## Co solute at the Σ5(210)[001] STGB in fcc Cu, substituting on the most compressed Cu site, one solute atom per 0.86 nm²
r²SCAN results
remark: this method missed its lab check
ΔE_seg (bulk Cu substitutional reference, negative = exothermic segregation): 0.00 eV